DFT results

Al3Ga2InAs6 (Cm); PBEsol; shortest bond length from Ga to its first coordination sphere: 2.457 Å; longest Ga–neighbour distance in the first coordination sphere: 2.493 Å
TaGaCGe (P3m1); PBE (remark: doubtful); shortest bond length from Ga to its first coordination sphere: 1.994 Å
AlGa2InP4 (Pm); PBE; shortest bond length from Ga to its first coordination sphere: 2.351 Å; longest Ga–neighbour distance in the first coordination sphere: 2.422 Å
Al3GaIn2As6 (Cm); PBE; shortest bond length from Ga to its first coordination sphere: 2.501 Å; longest Ga–neighbour distance in the first coordination sphere: 2.519 Å
NbGaS4 (P2/m); PBE+D3(BJ); shortest bond length from Ga to its first coordination sphere: 2.387 Å; longest Ga–neighbour distance in the first coordination sphere: 2.648 Å
beta-AlGaO3; PBE; shortest bond length from Ga to its first coordination sphere: 1.956 Å; longest Ga–neighbour distance in the first coordination sphere: 2.096 Å
Al3GaN4 (Cm); PBEsol; shortest bond length from Ga to its first coordination sphere: 1.933 Å; longest Ga–neighbour distance in the first coordination sphere: 1.952 Å
monoclinic gallium sesquioxide; PBEsol; shortest bond length from Ga to its first coordination sphere: 1.840 Å; longest Ga–neighbour distance in the first coordination sphere: 2.077 Å
AlGaInN3 (Cm); PBE; shortest bond length from Ga to its first coordination sphere: 1.966 Å; longest Ga–neighbour distance in the first coordination sphere: 2.018 Å
YInGa2O6 (Cm); PBE; shortest bond length from Ga to its first coordination sphere: 1.856 Å; longest Ga–neighbour distance in the first coordination sphere: 2.181 Å
Al5Ga3Sr2 (P2); PBEsol; shortest bond length from Ga to its first coordination sphere: 2.522 Å; longest Ga–neighbour distance in the first coordination sphere: 2.670 Å
AlGaN2 (Cm); PBEsol; shortest bond length from Ga to its first coordination sphere: 1.934 Å; longest Ga–neighbour distance in the first coordination sphere: 1.962 Å